Calculated properties

With r2SCAN, we obtain for orthorhombic Mn3PdP2 (Pmc2_1) a μ_Pd of 0.10 μB. Calculations on tetragonal La2PtZn7 (P-4m2) with r2SCAN yield a partial DOS of La 5d states at EF per eV and La atom of 1.45, a partial DOS of La 4f states at EF per eV and La atom of 0.11, a partial DOS of Pt 5d states at EF per eV and Pt atom of 0.24 and a partial DOS of Zn 3d states at EF per eV and Zn atom of 0.011.